DFT results

Task: estimate the MACE-MPA-0+D3(BJ) (machine-learned potential) result for scandium orthotantalate (space group #115).
Answer: average volume per atom 10.5 Å^3/atom

Q: What does r²SCAN+rVV10 give for Rb3Ca2Cl7 (space group #139) ((110) biaxial strain, ε = +2%)?
A: The conduction-band effective mass is 0.46 m_0.

Q: What does PBE give for ordered Mg0.5Zn0.5O (space group #8) (Cm chemical order, 56% hetero-pairs)?
A: The average volume per atom is 12.3 Å^3/atom.

Q: What does PBEsol give for a sheet of Sb2Ge3O9 (+1.5% uniaxial strain in its plane, at right angles to a shortest lattice vector)?
A: The IP is 6.45 eV.

Task: estimate the PBEsol result for diniobium pentoxide (space group #10).
Answer: calculated min. direct gap 2.541 eV
In experiments on Nb2O5 (orthorhombic, Pbam), the band gap is 3.5 eV.

Q: What does WC+SOC give for cubic tantalum(IV) carbide?
A: The calculated band gap is 0.00 eV.

Task: estimate the PBEsol result for BNT (space group #146).
Answer: E − E(C2/m) -55.22 meV atom⁻¹

Q: What does MACE-MPA-0 (machine-learned potential) give for Li2AgBi (space group #63)?
A: The Hill-averaged shear modulus G_H is 14.68 GPa, the Young's modulus (Voigt–Reuss–Hill average) is 37.75 GPa, the polycrystalline Poisson's ratio ν (Hill average) is 0.286, the v_L (polycrystal) is 2.783 km s⁻¹, the polycrystalline transverse sound velocity is 1.523 km s⁻¹ and the elastic Debye temperature θ_D is 181.3 K.